First-principles data

r²SCAN + Boltzmann transport with a constant mean free path predicts that D019 LaAl₃ (at the r2SCAN equilibrium geometry) (remark: not checked against measurements) has a transverse orbital magnetoresistance Δρ/ρ at Bλ = 100 T nm (averaged over three axes) of 3.3 %, a transverse orbital magnetoresistance Δρ/ρ at Bλ = 1000 T nm (averaged over three axes) of 72 %, an orbital LMR at B × MFP = 100 T nm (mean of three axes) of 1.4 % and an orbital LMR at B × MFP = 1000 T nm (mean of three axes) of 28 %.

r²SCAN + SOC + Boltzmann transport with a constant mean free path predicts that BaAl₂Si₂ in Cmcm (relaxed using the r2SCAN functional, a the shortest axis and b the longest) (remark: not checked against measurements) has a transverse orbital magnetoresistance Δρ/ρ at Bλ = 100 T nm (averaged over three axes) of 3.9 %, a transverse orbital magnetoresistance Δρ/ρ at Bλ = 1000 T nm (averaged over three axes) of 92 %, an orbital LMR at B × MFP = 100 T nm (mean of three axes) of 1.2 % and an orbital LMR at B × MFP = 1000 T nm (mean of three axes) of 12 %.